DFT results

rev-vdW-DF2 gives MoSnTe4 [P3m1] a density of electronic states g(E) within roughly 0.2 eV on either side of the Fermi level of 0.638 states/eV per atom.

PBEsol predicts that Pt3Pd3GeSi2 [Amm2] (+2.4% biaxial strain parallel to (001)) has a density of electronic states g(E) within roughly 0.2 eV on either side of the Fermi level of 0.203 states/eV per atom, a strain energy per atom of 6.050 meV/atom and an average in-plane stress (tensile positive) of 2.976 GPa.

LDA predicts that AgInSn2 [P-6m2] (-1% axial strain in the [11-20] direction) (remark: doubtful) has a density of electronic states g(E) within roughly 0.2 eV on either side of the Fermi level of 0.419 states/eV per atom and a strain energy per atom of 0.118 meV/atom.

PBE predicts that Ca2ZrRuO6 [C2/m] has a density of electronic states g(E) within roughly 0.2 eV on either side of the Fermi level of 0.309 states/eV per atom, a DOS spin polarization near EF of -99.87 % and a maximum local spin moment of 1.415 μB.

LDA predicts that Sc2ZrAs2Se2 [Pmmm] (+1.5% biaxial strain in the (010) plane) has a density of electronic states g(E) within roughly 0.2 eV on either side of the Fermi level of 0.426 states/eV per atom.

r2SCAN gives Ge9C [Cm] (-1.5% biaxial strain parallel to (010)) a density of electronic states g(E) within roughly 0.2 eV on either side of the Fermi level of 0.064 states/eV per atom.

PBE predicts that CuSn [R-3m] has a density of electronic states g(E) within roughly 0.2 eV on either side of the Fermi level of 0.372 states/eV per atom and an average vF of 11.90 10⁵ m/s.

PBE gives palladium a density of electronic states g(E) within roughly 0.2 eV on either side of the Fermi level of 2.242 states/eV per atom, an average vF of 2.753 10⁵ m/s, a Drude ħω_p (rms average over x, y and z) of 7.040 eV and a ρ × λ (directional average) of 4.331 10⁻¹⁶ Ω m². When it is measured, the plasma energy is 5.67 eV (from infrared Drude fit, optical).

r2SCAN predicts that L12 hafnium trialuminide has a density of electronic states g(E) within roughly 0.2 eV on either side of the Fermi level of 0.423 states/eV per atom, a modulus of rigidity (Hill average) of 73.04 GPa, a Young's modulus E in the Hill approximation of 180.9 GPa, a stiffness matrix element C11 of 197.0 GPa, a stiffness matrix element C12 of 74.25 GPa and a stiffness matrix element C44 of 82.02 GPa.

r2SCAN predicts that B1-molybdenum mononitride [Fm-3m] has a density of electronic states g(E) within roughly 0.2 eV on either side of the Fermi level of 0.853 states/eV per atom.

r2SCAN predicts that GaAlBi2 [R3m] (remark: doubtful) has a density of electronic states g(E) within roughly 0.2 eV on either side of the Fermi level of 0.019 states/eV per atom.

r2SCAN+rVV10 predicts that V2GaN MAX phase (+2% axial strain in the [0001] direction) has a density of electronic states g(E) within roughly 0.2 eV on either side of the Fermi level of 0.759 states/eV per atom.